Calculated properties

Task: estimate the r2SCAN+rVV10 result for Cu13Sb10 in P-3 (no spin).
Answer: density 7.38 g/cm³, cohesive energy 3.50 eV/atom and states at Fermi level 0.27 per eV per atom

Q: What does r2SCAN+rVV10 give for Y2TaPdS6 in Pnma, No. 62?
A: The magnetic moment is 0.00 μB/atom.

Q: What does HSE06 hybrid DFT give for BiRuO4 in Pna21?
A: The calculated least direct gap is 1.66 eV.

Q: What does HSE06 hybrid DFT give for Al(AsF6)F2 in C2/m, No. 12?
A: The calculated band gap is 7.83 eV.

Q: What does r2SCAN+U give for LiNiAl2O4 in C2/m, No. 12?
A: The density is 4.27 g/cm³ and the energy above competing phases is 122 meV/atom.

Q: What does r2SCAN meta-GGA give for VCrRh2 in I4/mmm?
A: The volume is 13.5 Å³/atom.

Q: What does r2SCAN+U give for BaCaTiF7 in P2_1/c, No. 14?
A: The shear modulus is 22 GPa and the Young's modulus is 59 GPa.

Q: What does r2SCAN meta-GGA give for CuAgC in P-3?
A: The magnetic moment is 0.00 μB/atom.

Task: estimate the r2SCAN meta-GGA result for CsMg(BF4)3 in R-3, No. 148.
Answer: density 2.52 g/cm³, energy above competing phases 9 meV/atom and cohesive energy 5.12 eV/atom

Task: estimate the r2SCAN+rVV10 result for SO in P212121.
Answer: magnetic moment 0.00 μB/atom

Q: What does r2SCAN meta-GGA give for a (100)-oriented surface of Na5LiB6O12 in C2, No. 5?
A: The surface energy is 0.77 J/m2.

Task: estimate the r2SCAN meta-GGA result for a (100)-oriented surface of GeS2 (germanium(IV) sulfide) in Fd-3m, No. 227.
Answer: surface energy 0.13 J/m2

As measured, MoF5 (monoclinic, C2/m) has a formation enthalpy of -1387.4 kJ/mol (298 K).
Q: What does r2SCAN+U+rVV10 give for MoF5 (molybdenum pentafluoride) in C2/m, No. 12?
A: The formation energy is -2.56 eV/atom.

Q: What does r2SCAN meta-GGA give for MgCo2Be8Si in I-42d, No. 122?
A: The volume is 8.8 Å³/atom.

Q: What does HSE06 hybrid DFT give for Y2MnFeO6 in P2_1/c, No. 14?
A: The calculated band gap is 2.21 eV.

Q: What does r2SCAN meta-GGA give for Ge2MoN4 in P6_3/mmc, No. 194?
A: The formation energy is -0.35 eV/atom.